DFT results

Within scalar-relativistic MP2, a pair of neutral Co and Cu atoms in vacuum (lowest-energy state found, zero impact parameter, as a function of c.m. collision energy) (remark: not checked against measurements) is found to have a closest-approach distance at 1 eV of 1.713 angstrom, a closest-approach distance at 3 eV of 1.611 angstrom, a closest-approach distance at 30 eV of 1.189 angstrom, a closest-approach distance at 1000 eV of 0.528 angstrom and a closest-approach distance at 3000 eV of 0.3773 angstrom. a rearranged configuration of the OH-covered amorphous InGaZnO4 surface after exchange of 5.2 OH groups per nm² for Br (surface area of 1.16 nm² per cell) was studied in RPBE//r²SCAN+rVV10 (remark: a rebuilt layer, which a real surface needn't reach; one patch of a glass that a learned potential made), where its change in vacuum level on surface modification, aligned to the potential in the slab interior equals 0.96 eV. Within binary-encounter-Bethe (BEB) theory on Hartree-Fock orbitals with an ωB97M-V threshold, gaseous BCl2(AsH3) (name: (arsine)dichloroboron) (remark: not checked against measurements) is found to have an electron collisional ionisation rate coefficient in a Maxwellian plasma with kT_e = 2 eV of 9.9e-16 m³/s, an electron collisional ionisation rate coefficient in a Maxwellian plasma with kT_e = 3 eV of 4.9e-15 m³/s, an electron collisional ionisation rate coefficient in a Maxwellian plasma with kT_e = 5 eV of 2.4e-14 m³/s and an electron collisional ionisation rate coefficient in a Maxwellian plasma with kT_e = 10 eV of 1.1e-13 m³/s. Within r²SCAN+rVV10//rev-vdW-DF2, BH2(ads) on B-precovered Ir(111) with an B areal density of 21.3 × 10^14 cm⁻² (in-plane cell area 1.03 nm²) (remark: the same calculation in rev-vdW-DF2 missed its lab check on clean surfaces; the search may have missed a lower arrangement of the layer) is found to have an E_f (vs. BH3(g), H2(g)) of -2.25 eV and a ΔE_ads relative to the clean surface (positive = weaker adsorption) of 0.37 eV. the gas-phase ion-pair formation e⁻ + Si(vinyl)F → Si(vinyl)⁺ + F⁻ + e⁻ was studied in r²SCAN-D4//ωB97X-D3(BJ) (remark: not checked against measurements), where its thermochemical threshold Eth(0 K) equals 9.78 eV. Within r²SCAN+rVV10, one CH4 molecule in Si22C22O33H66 model of organosilicate glass (SiCOH) with a methyl-to-silicon ratio of 1 (static structure, most stable location in one simulation box, center-to-nearest-atom distance in undisturbed glass: 2.48 Å, shortest H···H contact: 2.23 Å) (remark: the glass is a bond-switching model) is found to have a harmonic wavenumber ν̃ of the 7th highest guest mode in a rigid glass matrix of 1330 cm^-1, a harmonic wavenumber ν̃ of the 8th highest guest mode in a rigid glass matrix of 1310 cm^-1, a harmonic wavenumber ν̃ of the 9th highest guest mode in a rigid glass matrix of 1310 cm^-1, a harmonic wavenumber ν̃ of the 10th highest guest mode in a rigid glass matrix of 290 cm^-1, a harmonic wavenumber ν̃ of the 11th highest guest mode in a rigid glass matrix of 210 cm^-1 and a harmonic wavenumber ν̃ of the 12th highest guest mode in a rigid glass matrix of 140 cm^-1. a supported Co_6 cluster on bare RuO2(110) (lowest-energy geometry found, no chemical reaction with the support) was studied in RPBE (remark: the same calculation in r2SCAN+rVV10 missed its lab check; rests on an intact structure that is metastable against reacting with the surface; the slab's magnetism may be an artefact), where its energy cost of dividing into two surface-bound clusters with 4 and 2 atoms equals 0.82 eV and its energy cost of dividing into two surface-bound clusters with 3 and 3 atoms equals 0.89 eV. the gas-phase insertion InF3 + SiH2 → In(SiH2F)F2 was studied in ωB97X-D3(BJ), where its S(products) − S(reactants) at 298 K and 1 bar equals -138.7 J/(mol K) and its change in zero-point energy on reaction equals 17.9 kJ/mol. An In atom (bonded to 5 O; 3.36 Å from the defect) at an O vacancy (charge 0; the missing O was bonded to 1 In and 2 Ga; nearest metals Ga at 1.3 Å, Ga at 1.6 Å, In at 2.2 Å, In at 3.4 Å and Ga at 3.4 Å) in amorphous In-Ga-Zn oxide (In:Ga:Zn = 1:4:1) was studied in DFT (r2SCAN) (remark: not checked against measurements; a learned potential made the glass; with the core hole its sign may differ), where its initial-state ΔBE(In 1s) vs. the In mean in the defect-free film equals 0.45 eV and its initial-state In 1s core-level binding energy shift relative to the same atom in the defect-free structure equals 0.09 eV. An In atom (bonded to 5 O at 2.05 to 2.28 Å) in amorphous oxide with a metal composition of In:Ga:Zn = 1:3:2 (pristine, quenched model 1) was studied in LAK on r²SCAN geometries (remark: such values missed their lab check, which had only other elements; a learned potential made the glass), where its ¹¹⁵In NQCC (C_Q) equals -167 MHz. Within rev-vdW-DF2, the band of the skeletal bend at CH bonded to two C and Hf (the lower in wavenumber of 2 such; one mode per cell) at the reacting site after the step O-H* + Hf(MeCp)2Me(OMe) → O-Hf(MeCp)2(OMe)* + CH4 on hydroxylated α-Al2O3(0001) slab bearing 15.3 bridging OH per square nanometer of surface (in-plane cell area of 1.4 nm²) (remark: such values missed their lab check in r2SCAN+rVV10; the product may have lower forms) is found to have a harmonic wavenumber of 599 cm^-1. Within LDA on r²SCAN geometries, 1/2[1-10](111) slip in BN (No. 216) (shuffle set, n = 10×10²⁰ cm⁻³) (remark: not checked against measurements) is found to have an unstable SFE with both in-plane and out-of-plane relaxation of 6315 mJ/m². Within harmonic transition-state theory on optB88-vdW//rev-vdW-DF2, the SiH4* + Cl* → SiH3* + HCl* step on the (0001) surface of Ti5Si3 with mixed Si/Ti termination (remark: the same calculation in rev-vdW-DF2 missed its lab check on barriers; the program warned about an electronic state) is found to have a log10 of the forward reaction rate per site in s⁻¹ at unit coverages and 200 °C of -18.7, a log10 of the forward reaction rate per site in s⁻¹ at unit coverages and 300 °C of -12.9, a log10 of the forward reaction rate per site in s⁻¹ at unit coverages and 400 °C of -8.8 and a common logarithm of the rate constant of the back reaction in s⁻¹ per site, at 300 °C and unit coverages of 8.6. Within transition-state theory on rev-vdW-DF2//r²SCAN+rVV10, the reaction [C4H9S]* + WCl5 → Cl* + [C4H9S]WCl4 at a full inhibitor layer of butanethiol (bound by BuSH → C4H9S* + ½ H2; 5.6 per nm²), less one molecule per cell, on pristine (100) surface of TiN (cell footprint 1.78 nm², gas pressure set to 10 Pa) (remark: not checked against measurements; from a constrained structure, not a true saddle; in the adsorbed product the ligand only bridges to the surface; its electronic state is in doubt; other bonds change too; the reference layer relaxed to a lower form; the top may be a constrained point on the way into the layer; with estimated vibrations) is found to have a lg(r_net / s⁻¹) per site, competing pathways excluded, T = 250 °C of -6.6, a lg(r_net / s⁻¹) per site, competing pathways excluded, T = 400 °C of -5.4 and a lg(r_net / s⁻¹) per site, competing pathways excluded, T = 550 °C of -4.6. Within scalar-relativistic r²SCAN, a pair of neutral V and Au atoms in vacuum (lowest-lying state found, unrestricted orbitals) is found to have a net number of unpaired electrons at 0.3 Å of 2, a net number of unpaired electrons at 0.35 Å of 2, a net number of unpaired electrons at 0.4 Å of 2, a net number of unpaired electrons at 0.45 Å of 2, a net number of unpaired electrons at 0.5 Å of 2 and a net number of unpaired electrons at 0.6 Å of 4. the aqueous equilibrium [Ru(C2H3N3)(H2O)5]³⁺ ⇌ [Ru(C2H3N3)(OH)(H2O)4]²⁺ + H⁺ (ligand, in any protonation state: 1,2,4-triazole) was studied in ωB97M-V/SMD//B3LYP-D4 with no outer waters and a literature proton hydration energy (remark: this method missed its lab check; the method's mean absolute error on like measurements is 4.1 log units), where its −log Ka at 25 °C equals -6.7 and its ΔrG° at 25 °C equals -38.4 kJ/mol.